{"compound": "NbKTe2", "space_group": "P21/m, #11", "method": "r2SCAN+rVV10", "shear modulus [GPa]": 24, "Young's modulus [GPa]": 60}
{"compound": "Mo3BaS3", "space_group": "P63/m, #176", "method": "r2SCAN meta-GGA", "net moment [μB/atom]": 0.00}
{"compound": "Li3Pd2CuH9", "space_group": "P4/mmm", "method": "r2SCAN meta-GGA", "volume [Å³/atom]": 8.1}
{"compound": "Al2SnO5", "space_group": "C2/m", "system": "temperature: 300, grain: 20", "method": "Boltzmann equation in PET-MAD, on a structure that the potential relaxed and DFT didn't", "mean lattice thermal conductivity at 300 K by the Boltzmann equation in a learned potential [W/(m K)]": 11.87, "lattice thermal conductivity in its best direction at 300 K by the Boltzmann equation in a learned potential [W/(m K)]": 15.65, "lattice thermal conductivity in its worst direction at 300 K by the Boltzmann equation in a learned potential [W/(m K)]": 6.87, "ratio of the best direction's lattice thermal conductivity to the worst's at 300 K by the Boltzmann equation in a learned potential": 2.28, "mean lattice thermal conductivity with one isotope of each element at 300 K by the Boltzmann equation in a learned potential [W/(m K)]": 12.14, "mean width of the phonons, as a share of their frequency, at 300 K by the Boltzmann equation in a learned potential [%]": 2.26}